Simulation summary

LAK on r2SCAN geometries gives a Zn atom (bonded to 3 O; 2.88 Å from the defect) at interstitial H (charge +1; as a hydroxyl; nearest metals Ga at 2.4 Å, Zn at 2.7 Å, Zn at 2.9 Å, Zn at 2.9 Å and Ga at 3.1 Å) in a-InGaZnO4 (low density, 5.24 g/cc) (remark: such values missed their lab check; a learned potential made the glass) a ⁶⁷Zn NMR quadrupolar coupling parameter C_Q of 47.0 MHz.